## cubic aluminum arsenide, barium atom occupying an aluminum lattice site (Ba_Al)
r²SCAN with HSE06 band edges results
remark: not converged with the cell's size; this method missed its lab check
(+1/0) donor level above the valence band: 0.68 eV
(+1/0) donor level below the conduction band: 1.41 eV

## tetragonal (P42/nmc) ZrO2 with In on 6.25% of the cation sites and compensating vacancies on 1.56% of the O sites, clamped to the polar phase's (001) plane at -2% biaxial strain, in its own lowest orientation, one quasi-random Zr30In2O63 cell
r²SCAN+rVV10 results
volume per cation: 32.87 Å3
(σ_xx + σ_yy)/2 with z along the plane normal, tensile positive: -7.2 GPa

## hydroxylated monoclinic HfO2(-111), with 2.3 terminal OH and 2.3 bridging OH per nm², band of the C-H stretch of CH bonded to two C (5 modes per cell) at the reacting site after the step OH* + aniline → NHPh* + H2O, 1.3 nm² cell
DFT-PBEsol results
remark: the product may have lower forms
average bond length for the stretching mode: 1.097 Å

## cubic AlOs [No. 221], Os-rich by 0.2 at.%
RPBE + transition-state theory with r²SCAN vibrations results
remark: the same calculation in r2SCAN missed its lab check on diffusion in compounds; uses lower magnetic states in which it wasn't relaxed; a lower path may exist
activation energy for net-transport (not tracer) diffusion of Os at 300 °C: 3.52 eV
log10 of the mass-transport (non-tracer) diffusion coefficient of Os in cm²/s at 100 °C: -54.4
log10 of the mass-transport (non-tracer) diffusion coefficient of Os in cm²/s at 300 °C: -37.9
log10 of the mass-transport (non-tracer) diffusion coefficient of Os in cm²/s at 400 °C: -33.2

## gaseous InMe3⁻, doublet, anion of: trimethylindium (TMIn)
ωB97X-D3(BJ) results
zero-point vibrational energy (ZPVE): 2.814 eV

## alpha-aluminum oxide, oxygen vacancy (V_O), total magnetization (μB): 1 for q = -1, 0 for q = -2
DFT (r2SCAN) results
remark: one charge is never the lowest (negative U); one charge would lose its carrier to a band; from an extrapolated curve; such values missed their lab check
ΔE_rel at q = -2, initial geometry q = -1: 1.24 eV
Huang–Rhys S of the final charge state -2 after a vertical transition at the geometry of charge state -1: 22

## adsorbed Ru monomer on Cu(100) stretched biaxially by 1.5%
r²SCAN+rVV10 results
energy change upon incorporation by exchange with a surface atom: -0.681 eV

## Mo((CH3)3CN)2(N(CH3)2)2 adsorbed on Mo(321)
detailed balance with unit sticking on optB88-vdW//rev-vdW-DF2 results
remark: the same calculation in rev-vdW-DF2 missed its lab check on binding energies; some starts fell apart, so it may be short-lived
lg(k_des/s⁻¹) at T = 200 °C: -27.0
lg(k_des/s⁻¹) at T = 300 °C: -18.3
lg(k_des/s⁻¹) at T = 400 °C: -12.2

## gaseous TeH(NEtMe)
PBE0-D3(BJ) results
dipole moment: 1.01 D
E_HOMO: -6.22 eV
computed HOMO-LUMO separation: 5.25 eV
zero-point energy (ZPE): 306.5 kJ mol⁻¹
S°(298 K): 366 J/(mol K)
ω of the strongest IR band (harmonic): 2041 cm⁻¹

## an interstitial O2 molecule in amorphous InGaZnO4 (cooled at 270 K/ps), at a site beside a void where it rests at charge 0 as a triplet O2 molecule, with O bonded to no metal, and O bonded to In at 2.52 Å
DFT (r2SCAN) results
remark: a learned potential made the glass; not checked against measurements, and a related check on crystals missed; one site in one model; in a larger cell the conduction band may take its electrons
effective correlation energy U: 0.47 eV

## post-reaction complex of the abstraction VCl₄ + SiH₃ → VCl₃ + SiH₃Cl in the gas phase, triplet spin state
ωB97M-V//ωB97X-D3(BJ) results
remark: not checked against measurements
H − H(separated reactants) at 298 K: -270.2 kJ mol⁻¹

## *HCN → *CN + *H on Mo₃Si(110) (Si-terminated)
rev-vdW-DF2 results
C–H distance in the transition state, breaking bond: 1.40 Å
absolute value of the transition-state imaginary frequency, frozen slab: 311 cm⁻¹
transition-state net Bader charge of the adsorbate: -1.17 e
zero-point vibrational energy correction to the forward reaction barrier: -0.14 eV

## gas-phase dissociative ionization e⁻ + Bi(NMe2)3 → Bi(NMe2)2⁺ + NMe2 + 2 e⁻
B2GP-PLYP-D3(BJ)//ωB97X-D3(BJ) results
remark: not checked against measurements
0 K thermochemical limit for the reaction: 7.97 eV

## near-interface N vacancy with incorporated H in the Si₃N₄/Si(001) stack, distance from interface 1 into the Si: 0.1 Å
TASK results
remark: one site in one model; one charge is only metastable; includes a wider rearrangement of the stack; the same calculation in HSE06 missed its lab check
trap energy E_T − E_V for the +2/+1 transition, referenced to the Si valence band: -0.38 eV
trap energy E_T − E_V for the +1/0 transition, referenced to the Si valence band: -0.52 eV

## Zn-Si co-doped wurtzite GaN with 16.7% Zn and 16.7% Si on the cation sites, (0001) film, in-plane biaxial strain -2%, a single quasi-random Ga₃₂Zn₈Si₈N₄₈ configuration
DFT-PBEsol results
remark: the same calculation in r2SCAN+rVV10 missed its lab check
high-frequency dielectric constant perpendicular to the c axis: 5.67
extraordinary component of the high-frequency dielectric tensor, E ∥ c: 6.02

## gaseous hmds, name: bis(trimethylsilyl)aminyl radical
ωB97X-D3(BJ) results
lowest net charge of one CH₃ group from Hirshfeld population analysis: -0.09 e
most positive Hirshfeld charge on a single CH₃ group: -0.08 e
net charge on each Si atom from Hirshfeld population analysis: 0.41 e
Hirshfeld charge of the nitrogen atom: -0.32 e
lowest Hirshfeld group spin population ρ_s(CH₃): 0.00
highest Hirshfeld spin population among the CH₃ groups: 0.04